low-density a-InGaZnO4 model with ρ = 5.24 g·cm⁻³, O atom (bonded to 1 In, 1 Ga and 1 Zn; 2.91 Å from the defect) at interstitial H (charge -1; as H on metal; nearest metals Ga at 1.6 Å, Zn at 1.7 Å, In at 3.3 Å, Ga at 3.4 Å and In at 3.4 Å)
functional: HSE06 on r²SCAN geometries
remark: such values missed their lab check; a learned potential made the glass; usually not the lowest form at this charge
¹⁷O quadrupole coupling constant (C_Q): 4.29 MHz

elementary step AlCl3* + * → AlCl2* + Cl* on W(110)
functional: harmonic transition-state theory on optB88-vdW//rev-vdW-DF2
remark: the same calculation in rev-vdW-DF2 missed its lab check on barriers; it probably has a faster way to split
log10 of the rate constant of the forward reaction in s⁻¹ at 200 °C: 12.0
log10 of the rate constant of the forward reaction in s⁻¹ at 300 °C: 12.1
log10 of the rate constant of the forward reaction in s⁻¹ at 400 °C: 12.2
reactive sticking coefficient at 300 °C (log10): 0.0

bare (110) face of RuAl, C atom (in C2H5S; bonded to 3 H and C) of reacted EtSH (split into C2H5S (on Ru) and H (on Ru)), coverage 1.00 per nm²
functional: r²SCAN ΔSCF on r²SCAN+rVV10 geometries
remark: its lab check passed, but had no case like this; other products may be lower
binding energy of the C 1s photoemission line (zero at the Fermi level, calibrated using one measured line): 284.78 eV

free pair of neutral oxygen and osmium atoms, lowest electronic state found, classical scattering by the repulsive part of the potential, by centre-of-mass energy
functional: scalar-relativistic r²SCAN
remark: not checked against measurements
diffusion cross-section Q⁽¹⁾ at E = 100 eV: 2.70 Å²
diffusion cross-section Q⁽¹⁾ at E = 300 eV: 1.73 Å²
diffusion cross-section Q⁽¹⁾ at E = 1000 eV: 0.932 Å²
diffusion cross-section Q⁽¹⁾ at E = 3000 eV: 0.455 Å²

gaseous BMe(NEt2), name: (diethylamido)(methyl)boron
functional: ωB97M-V//ωB97X-D3(BJ)
remark: not checked against measurements
vertical ionization energy: 6.68 eV
adiabatic ionization energy: 5.26 eV

anatase TiO2 (#141), point defect Cu_Ti, charge 0, spin 3/2, about C2v symmetry, nucleus: Ti with 6 O at 1.81 to 2.10 Å, 3.15 Å from the atom with the most spin, mean of 2 alike
functional: r²SCAN on HSE06 geometries
remark: a lower, rearranged state exists
Voronoi atomic spin population ρ: -0.024 electrons

monoclinic (P21/c) Hf0.5Zr0.5O2 with La on 6.25% of the cation sites and compensating vacancies on 1.56% of the O sites, clamped to the polar phase's (111) plane at +2% biaxial strain, in its own lowest orientation, one quasi-random Hf15Zr15La2O63 cell
functional: r²SCAN+rVV10
remark: not checked against measurements
energy relative to the polar o-phase (Pca2_1) film: -2.5 meV per formula unit

m-HfO2, N_i–Si_Hf, charge 0, spin 1/2, about C1 symmetry, nucleus: Si with 4 O at 1.68 to 1.85 Å and 1 N at 1.87 Å, part of the defect, 1.87 Å from the atom with the most spin
functional: r²SCAN on HSE06 geometries
remark: this charge is never the stable one; the isotropic part lacks core polarization
isotropic hyperfine interaction with the ²⁹Si nucleus: 34.5 MHz
²⁹Si anisotropic hyperfine parameter b (with A∥ = a + 2b): 0.71 MHz

gaseous Mg(EtCp)2, name: bis(ethylcyclopentadienyl)magnesium
functional: binary-encounter-Bethe (BEB) theory on Hartree-Fock orbitals with an ωB97M-V threshold
remark: not checked against measurements
Maxwellian EII rate coefficient at kT_e = 2 eV: 1.6e-15 m³/s
Maxwellian EII rate coefficient at kT_e = 3 eV: 9.9e-15 m³/s
Maxwellian EII rate coefficient at kT_e = 5 eV: 5.3e-14 m³/s
Maxwellian EII rate coefficient at kT_e = 10 eV: 2.5e-13 m³/s

loss of S⁻ from gaseous WSCl⁻ to give WCl
functional: ωB97M-V//ωB97X-D3(BJ)
remark: not checked against measurements; a ground state's spin is unsure
dissociation energy at 0 K: 5.58 eV

α-quartz SiO2 (#154), point defect Hf_Si
functional: DD-RSH-CAM
remark: the carriers may be the host's own; a charge may not be stable
most positive stable charge state: 2 e

one Mo atom on free-standing monolayer 1H-TaS2 with one S vacancy in the upper face
functional: r²SCAN+rVV10 on rev-vdW-DF2 geometries
remark: not checked against measurements; a trap on the path costs more to leave; from below, a trap on the path costs more to leave; noisy, as this method makes the sheet falsely magnetic
activation energy for passing through the sheet from above, starting from the landing site: 2.09 eV
bottom-to-top penetration barrier (Eb) from the as-landed adsorbed state: 2.06 eV

m-phase HfO2(010) film between TiN(001) contacts with 3.7 added oxygen atoms per square nanometer, O atom (bonded to 1 Nb at 1.94 Å and 2 Hf at 2.05 to 2.24 Å; bonded to the added Nb; 4.3 Å into the monoclinic HfO2(010) from the electrode's outer plane) at Nb on Hf's site (2.9 Å into the monoclinic HfO2(010) from the electrode's outer plane) in a stack
functional: r²SCAN ΔSCF
remark: atoms' shifts narrowly missed their lab check; one small model of the interface; the oxide's binding energies are probably too high
oxygen 1s photoelectron binding energy Eb below the Fermi level, calibrated to one experimental reference line: 530.56 eV

reaction InCl(OH)(g) → In(OH)(g) + Cl(g)
functional: PBE0-D3(BJ)//ωB97X-D3(BJ)
remark: not checked against measurements
BDE at 0 K: 2.08 eV

Σ7 (41-50) twin boundary in WC-type MoP
functional: PBEsol
remark: not checked against measurements
work of separation (W_sep): 4.25 J/m^2

amorphous Al2O3 with 7.2 OH per nm², bis(tert-butylimido)bis(dimethylamido)molybdenum adsorbed on a full inhibitor layer of (dimethylamino)trimethylsilane (bound by SiMe3(NMe2) + H* → SiC3H9* + C2H7N; 2.7 per nm²), 1.11 nm² cell, gas at 10 Pa
functional: transition-state theory on r²SCAN+rVV10
remark: not checked against measurements; crowded by its periodic images; one patch of a glass that a learned potential made; the slab has a lower form; with estimated vibrations
log10 of the equilibrium fractional coverage by the intact molecule at 250 °C, ignoring reactions: -8.2